## Al2TiN4H2 [R-3m]
r²SCAN results
magnetization M: 0.00 Bohr magnetons per atom

## BaGa4O7 [#149]
r²SCAN results
magnetization M: 0.00 Bohr magnetons per atom

## Sc2WC2Br [#194]
r²SCAN results
magnetization M: 0.00 Bohr magnetons per atom

## K3Mn2F7 [#139]
r²SCAN+rVV10 results
magnetization M: 0.00 Bohr magnetons per atom

## Ta5P4 [#87]
r²SCAN results
magnetization M: 0.00 Bohr magnetons per atom

## NbI2 [I-4m2]
optB86b-vdW results
magnetization M: 0.00 Bohr magnetons per atom

## Rb15Ga(BF4)Br12Cl3 [#160]
r²SCAN+rVV10 results
magnetization M: 0.00 Bohr magnetons per atom

## Mo3OsIr3 [P63/m]
r²SCAN+rVV10 results
magnetization M: 0.00 Bohr magnetons per atom